DFT results

Li2CuW2O8 (P-1, triclinic), ion: O, by: vacancy, directions: 1 / a learned potential (on structures that it relaxed and DFT didn't) / activation energy for oxygen migration by the vacancy mechanism along the most favourable path, from a machine-learned interatomic potential: 1.00 eV
Hg2NiTeO6 (R-3, rhombohedral), ion: O, by: vacancy, directions: 1 / a learned potential (on structures that it relaxed and DFT didn't) / activation energy for oxygen migration by the vacancy mechanism along the most favourable path, from a machine-learned interatomic potential: 1.48 eV